| Formula | Space group | Method | Remark | Enthalpy of mixing ΔH_mix from the Fm-3m end members HfRh2Zn and HfRh2Ga [meV/atom] |
|---|---|---|---|---|
| Ga2Hf3Rh6Zn | Immm, #71 | HSE12 | doubtful: the cell and its end members may not have kept one structure | -2.538 |